{"compound": "OsAl", "space_group": "#221", "system": "calcium diffusion via vacancies, substitutional on the Al site, paired with V_Al", "method": "DFT (r2SCAN)", "net Bader charge of the Ca atom in the transition state [e]": 1.15, "Ca magnetic moment at the saddle point [μB]": 0, "relaxation volume ΔV_rel at the transition state [Å^3]": 12.2, "nearest calcium-osmium distance at the transition state [Å]": 2.72, "nearest calcium-aluminum distance at the transition state [Å]": 2.98}
{"compound": "first transition state in the aqueous cleavage of the Si-O bond of SiF-O at a corner of the prism Si6O9, on the edge between its two triangles, whose other corners bear H (a cluster model of SiO2) by HF", "system": "3 further explicit waters, etchant at 1 mol/L, associative path; at this point: Si-F forms and H transfer", "method": "B3LYP-D4/C-PCM", "length of the Si–O bond to the leaving group [Å]": 1.627, "imaginary-mode frequency νi (magnitude) [cm⁻¹]": 215, "Si···F distance for the bond being formed [Å]": 2.305, "forming bond–leaving group bond angle [°]": 81}
{"compound": "adsorbed N2H4 on Mo(110) with preadsorbed Cl at 5.3 atoms/nm²", "system": "A = 1.12 nm²", "method": "r²SCAN+rVV10//rev-vdW-DF2", "remark": "the same calculation in rev-vdW-DF2 missed its lab check on clean surfaces", "change in adsorbate binding energy from the clean surface (positive = weakened, negative = strengthened) [eV]": 0.28}
{"compound": "reaction Rh(cod)(Cp)* → Rh(cyclo[CCHCHCHCH])(cod)* + H* on Rh(111) precovered with 7.6 O per nm²", "system": "1.57 nm² cell, cod: 1,5-cyclooctadiene", "method": "harmonic transition-state theory on rev-vdW-DF2", "remark": "this method missed its lab check on clean surfaces' barriers; the layer rearranges into a higher form than its reference, and a lower one may exist; the layer has a lower arrangement that the search missed; the search may have missed a lower arrangement of the layer; may be too fast, as any rise to the separated fragments isn't counted", "log10 of the forward rate constant in s⁻¹ at 200 °C": 8.3, "log10 of the forward rate constant in s⁻¹ at 300 °C": 9.2, "log10 of the forward rate constant in s⁻¹ at 400 °C": 9.8}
{"compound": "β-Si3N4(0001) with a mixed termination of 6.0 NH2 nm⁻² and 6.0 NH nm⁻²", "system": "etch step (*N)2(*NH)SiBr + HF(g) + H2O(g) → (*N)2SiBrF···*NH2 + H2O(g) (HF adding across the Si-N back bond (to *NH), with H2O as the proton's relay), in-plane cell area of 1.50 nm²", "method": "r²SCAN+rVV10", "remark": "not checked against measurements; a proton is already shared or passed in the adsorbed state", "ΔE_ads of the co-adsorbed reactant pair (negative if favorable) [eV]": -1.48}
{"compound": "monocation [Rh(SO4)(H2O)5]⁺ in water solution", "system": "octahedral, singlet, ligand bound by 1 sulfuryl O; ligand, in any protonation state: sulfate", "method": "ωB97M-V/SMD//B3LYP-D4 with no outer waters", "IAO partial charge of Rh [e]": 1.41, "IAO charge on the SO4 ligand [e]": -1.43, "average IAO charge per water ligand [e]": 0.20, "most positive IAO partial charge among the hydrogen atoms [e]": 0.453}
{"compound": "surface of amorphous InGaZnO4, initially bare, with 6.0 HBr per nm² added", "system": "recoil ejection of Br from the surface, PKA: outermost Br with 1 Br–Zn bond to the surface, E_PKA = 4.982 eV, direction: outward normal, cell: 1.16 nm², temperature: 0 K, one trajectory", "method": "r²SCAN molecular dynamics", "remark": "a learned potential made the glass", "increase in potential energy at t = 14.8 fs [eV]": 0.60, "increase in potential energy at t = 31.3 fs [eV]": 1.50, "increase in potential energy at t = 50.8 fs [eV]": 2.31, "increase in potential energy at t = 73.3 fs [eV]": 2.95, "increase in potential energy at t = 100.3 fs [eV]": 3.44, "increase in potential energy at t = 131.8 fs [eV]": 3.69}
{"compound": "bixbyite In2O3", "space_group": "#206", "system": "V(O)–V(In) center, 6-fold O-coordinated In site, mean distance 2.19 Å, total magnetic moment 2 μB for q = +3 and 1 μB for q = +2", "method": "DFT (r2SCAN)", "remark": "the same atoms are lower as another defect; one charge would lose its carrier to a band; the host also self-traps holes; from an extrapolated curve; such barriers missed their lab check, and real ones can be far lower", "Marcus hole-capture barrier, q = +2 [eV]": 0.34}
{"compound": "the gas-phase insertion Nb(CH3)3Cl2 + SiCl2 → Nb(SiCl2CH3)(CH3)2Cl2", "method": "CCSD(T)//ωB97X-D3(BJ)", "remark": "the same calculation in ωB97M-V missed its lab check on transition metals' reaction enthalpies", "heat of reaction ΔH at 298 K [kJ/mol]": -177.4}
{"compound": "a-Al2O3 on monolayer WSe2", "system": "O atom (bonded to 2 Al at 1.71 to 1.75 Å with an angle of 132°; 0.0 Å from the defect's centre; 1.3 Å into the amorphous Al2O3 from the interface) at an O dangling bond (backed by two Al) (charge -1; 1.3 Å into the amorphous Al2O3 from the interface) in a stack", "method": "HSE06 on HSE06+D3(BJ) geometries", "remark": "one small model of the interface", "ground-state intrinsic atomic orbital charge q_IAO of O [e]": -0.96}
{"compound": "3C-SiC", "space_group": "F-43m", "system": "Co on Si's site, 3C polytype, charge -2, spin 3/2, about Td symmetry, nucleus: C with 3 Si at 1.82 Å and 1 Co at 2.02 Å, 2.02 Å from the atom with the most spin, mean of 4 alike", "method": "r²SCAN on HSE06 geometries", "integrated spin magnetization in the atom's Voronoi volume [electrons]": 0.077}
{"compound": "the reaction AlH2(N(CH3)3)* → AlH(N(CH3)3)* + H* on Al-terminated NiAl(100)", "method": "r²SCAN+rVV10//rev-vdW-DF2", "remark": "the same calculation in rev-vdW-DF2 missed its lab check", "forward activation barrier from the adsorbed reactant [eV]": 0.40}
{"compound": "molybdenum at the coincidence-lattice interface between Cu(111) and the N-terminated (000-1) face of wurtzite-structure AlN", "system": "interfacial solute density of one atom per 0.72 nm², 13:9 surface cells in coincidence at 13.9°, AlN side strained by -2.2% and -2.2%", "method": "RPBE", "remark": "not checked against measurements; an idealized interface, with no sites tried inside the AlN; the cell's two interfaces act on each other across the thin layer", "min E_seg vs. substitutional solute in bulk Cu (E_seg < 0: segregation favored) [eV]": -0.52}
{"compound": "antipolar orthorhombic (Pbca) Hf0.5Zr0.5O2 with Al on 6.25% of the cation sites and W on 3.12% of the cation sites", "system": "stress-free, one quasi-random Zr15Hf14Al2WO64 cell", "method": "DFT (r2SCAN)", "remark": "not checked against measurements", "ΔE relative to the polar Pca2_1 phase [meV per formula unit]": 9.3}
{"compound": "θ-TaN(0001), with a full layer of NH in the places of the next N", "system": "C atom (in C3H9Si; bonded to 3 H and Si; one of 3 alike) of the adsorbed product of the step N-H* + SiMe3(NMe2) → N-SiMe3* + HNMe2, coverage 1.12 per nm²", "method": "RPBE ΔSCF on r²SCAN+rVV10 geometries", "remark": "its lab check passed, but had no case like this; an idealized termination; the program warned about the relaxation's electronic state; the slab is probably too thin, so it may be 0.4 eV off; the product may have lower forms; the hole is probably overscreened in this small cell", "C 1s core-level binding energy relative to EF (calibrated against one experimental peak) [eV]": 284.62}
{"compound": "clean Co(0001)", "system": "O atom (in ClMoO2; bonded to Mo, and to 2 Co of the surface) of the adsorbed product of the step MoO2Cl2 → MoO2Cl* + Cl*, surface concentration Γ = 1.19 nm⁻²", "method": "RPBE ΔSCF on r²SCAN+rVV10 geometries", "remark": "its lab check passed, but had no case like this; the product may have lower forms", "O 1s core-level binding energy relative to EF (calibrated against one experimental peak) [eV]": 530.44}
{"compound": "reaction Ni(iPr-dad)* → Ni* + iPr-dad* on Al-terminated Ni2Al3(10-11)", "system": "iPr-dad: 1,4-diisopropyl-1,4-diazabutadiene", "method": "harmonic transition-state theory on r²SCAN+rVV10//rev-vdW-DF2", "remark": "the same calculation in rev-vdW-DF2 missed its lab check on barriers; the barrier may be far too high, as the top wasn't joined to the reactant; no saddle, as the path falls straight to the products", "log10 of the forward rate constant in s⁻¹ at 200 °C": 7.1, "log10 of the forward rate constant in s⁻¹ at 300 °C": 8.1, "log10 of the forward rate constant in s⁻¹ at 400 °C": 8.9}
{"compound": "slab model of the monoclinic Hf0.5Zr0.5O2 (-111) surface (P21/c, free-standing, 6 cation layers)", "system": "Hf and Zr in alternate planes, 2×1 cell, bare, doped with 2 Y for Hf and 1 O vacancy per 88 Å² cell, dopants in the outermost cation layer", "method": "LDA on r²SCAN+rVV10 geometries", "remark": "the same calculation in r2SCAN+rVV10 missed its lab check", "Y seg. energy vs. mid-slab position (favourable when negative) [eV per Y]": -1.175}
{"compound": "gaseous Mg(tBu)2", "system": "name: bis(tert-butyl)magnesium", "method": "ωB97X-D3(BJ)", "distance between the central Mg atom and a coordinating C atom [Å]": 2.113, "carbon–magnesium–carbon angle [°]": 180}
{"compound": "homogeneous gas-phase protolytic reaction between BBr(OCH3)2 and CH3OH producing B(OCH3)3 and HBr", "method": "PW6B95-D3(BJ)//ωB97X-D3(BJ)", "remark": "the same calculation in ωB97M-V missed its lab check on activation energies", "enthalpy of activation at 298 K (singlet pathway, from separated reactants) [kJ/mol]": 6.1}
{"compound": "α-cristobalite SiO2(101) with 4.9 single silanols per nm²", "system": "band of the antisymmetric Si-O stretch of O bonded to two Si (2 modes per cell) at the reacting site after the step O-H* + SiPh(OMe)3 → O-SiPh(OMe)2* + MeOH, 1.6 nm² cell", "method": "r²SCAN+rVV10", "remark": "not checked against measurements; the product may have lower forms", "IIR per cell (E ⊥ surface) [km/mol]": 290}
{"compound": "otherwise clean silicon(111)-2×2 with adatoms", "system": "reaction F* + H* → HF(g) (recombinative desorption) at an adatom and the nearest rest atom (Si-F and Si-H), surface supercell of 1.54 nm²", "method": "r²SCAN+rVV10", "TS distance between the F and H atoms that become bonded [Å]": 1.13, "TS bond length of the Si–H bond that is cleaved [Å]": 1.89, "TS bond length of the Si–F bond that is cleaved [Å]": 2.12, "minimum possible magnitude of the imaginary frequency at the saddle point [cm⁻¹]": 591}
{"compound": "amorphous ZrO2 on amorphous SiO2", "system": "O vacancy (charge +2; 3.1 Å into the amorphous SiO2 from the interface; nearest its centre are O at 1.3 Å, O at 2.1 Å and Si at 2.2 Å) in a stack", "method": "PBEsol on HSE06 geometries", "remark": "atoms' shifts narrowly missed their lab check; one small model of the interface", "change in initial-state O 1s binding energy caused by the defect at one atom 1.3 Å from its centre [eV]": 0.24, "change in initial-state O 1s binding energy caused by the defect at one atom 2.1 Å from its centre [eV]": 1.93, "defect-induced Si 2p XPS binding energy shift in the initial-state approximation for the one atom of the lower-valued of 2 types located 2.2 Å from the center of the defect [eV]": 0.26, "change in Si 2p binding energy on introducing the defect (initial-state model, single atom, higher in value of 2 kinds of site 2.2 Å from the defect centre) [eV]": 1.86, "change in initial-state O 1s binding energy caused by the defect at one atom 2.5 Å from its centre [eV]": 1.87, "change in initial-state O 1s binding energy caused by the defect at one atom 2.7 Å from its centre [eV]": 0.32}
{"compound": "GaAs (F-43m) with Ti on 3.12% of the Ga sites (6.9×10²⁰ cm⁻³)", "system": "periodic array of neutral dopants, at the undoped r2SCAN lattice, site symmetry -42m, no spin-orbit coupling", "method": "TASK on r²SCAN geometries", "remark": "not checked against measurements; another form is close in energy, and other methods may prefer it; one dopant per cell can't show mixed charge states", "number of free carriers per dopant atom in the host bands": 0.00}
{"compound": "Cu", "space_group": "#225", "system": "ordered substitutional alloy with Ca occupying 1/16 of the Cu sites, charge-neutral Cu15Ca supercell (Im-3m) under uniaxial tensile stress along [110]", "method": "DFT (r2SCAN)", "elastic strain energy per atom under a tensile strain of 1% [meV atom⁻¹]": 0.4, "elastic strain energy per atom under a tensile strain of 2.5% [meV atom⁻¹]": 2.3, "elastic strain energy per atom under a tensile strain of 3.8% [meV atom⁻¹]": 4.5, "elastic strain energy per atom under a tensile strain of 4.4% [meV atom⁻¹]": 5.8, "elastic strain energy per atom under a tensile strain of 5% [meV atom⁻¹]": 7.2, "elastic strain energy per atom under a tensile strain of 6.1% [meV atom⁻¹]": 9.8}
{"compound": "interstitial O near the interface of amorphous Al2O3 on amorphous InGa3Zn2O8", "system": "1.9 Å into the amorphous InGa3Zn2O8 from interface 1, bonded to 2 Ga + 1 Zn at charge +1, bonded to 1 Ga + 1 In + 1 Zn at charge -2", "method": "TASK", "remark": "one site in one model; the glass itself may hold the carrier; includes a wider rearrangement of the stack; the defect moves or rebonds away from this site; not converged with the cell's size; the same calculation in HSE06 missed its lab check", "E(0/-2) − EV, with EV of amorphous InGa3Zn2O8 [eV]": 0.78}
{"compound": "a bilayer of GaSe-type GaInS2 (S-Ga-In-S from the bottom) on SnSe2 with its upper layer shifted 5/12 of the cell's long diagonal from AbC CaaC stacking", "system": "sites lettered from the bottom, anions in capitals, strained to a common lattice, AbC AbbA is at 1/3", "method": "r²SCAN+rVV10", "remark": "not checked against measurements", "energy relative to AbC AbbA stacking [meV per unit cell]": 9.29, "interlayer separation measured between the facing planes of atoms [Å]": 3.209, "potential step (top vacuum minus bottom vacuum) [mV]": -320.0}
{"compound": "near-interface Si dangling bond with one Ge and two Si back-bonds at SiO2-covered Si0.5Ge0.5(001) strained to Si", "system": "0.8 Å into the Si0.5Ge0.5 from interface 2, total charge +1, reaction: Si-H + H in a bond of the channel → bare Si + H2", "method": "HSE06 + transition-state theory with a kT/h prefactor", "remark": "one path at one site in one model; the H2 is bound to the site; the reactants have a lower arrangement; this method missed its lab check", "log10 of the forward rate constant (s⁻¹) from the ZPE-corrected barrier at 125 °C": 3.6, "log10 of the forward rate constant (s⁻¹) from the ZPE-corrected barrier at 400 °C": 7.6}
{"compound": "gaseous Ge(OH)2", "system": "name: dihydroxogermanium", "method": "binary-encounter-Bethe (BEB) theory on Hartree-Fock orbitals with an ωB97M-V threshold", "remark": "this method missed its lab check", "maximum total electron ionization cross section σ_max [Å²]": 6.54}
{"compound": "bond-breaking step CH3OH* → CH3* + OH* on Ru(10-15) with a pre-adsorbed (EtCp) layer of 1.8 nm⁻²", "system": "A = 1.69 nm²", "method": "RPBE//rev-vdW-DF2", "remark": "any barrier to entering the layer is left out; only an estimate, as no saddle converged", "energy of the activated complex relative to the reactant in the gas phase [eV]": 0.68}
{"compound": "an N dangling bond (backed by two Si) near the interface of Si3N4 on the polar faces of Al0.25Ga0.75N", "system": "2.7 Å into the amorphous Si3N4 from interface 1, the metal face, (0001), of Al0.25Ga0.75N against Si3N4, total charge +1, reaction: among the atoms of N-H + H on an anion, a step that breaks Al-H, N-H and N-H and forms H-H and N-H", "method": "hybrid DFT (HSE06)", "remark": "one path at one site in one model; a more direct path may be much lower; not checked against measurements", "E_saddle w.r.t. isolated dangling bond (q = 0) + H2(g) + hole at the Al0.25Ga0.75N VB edge [eV]": -1.91}
{"compound": "otherwise hydrogen-terminated Ge(110) surface", "system": "reaction SbCl3(g) → SbCl2* + Cl* (dissociative adsorption) at two bonded surface atoms (bare Ge and bare Ge), surface supercell of 1.36 nm²", "method": "HSE06-D3(BJ)//r²SCAN+rVV10", "remark": "not checked against measurements", "adsorption energy prior to reaction, negative for binding [eV]": -0.77, "reaction energy with the separated reactants as the zero of energy, to the product [eV]": -2.31}